Calculated properties

Crystal & Symmetry & System & Functional & Lowest optical phonon at the zone centre (negative if imaginary) [cm⁻¹] \\
\hline
CdHgSTe & R3m & (0001) biaxial strain, ε = -2% & rev-vdW-DF2 & 19.02 \\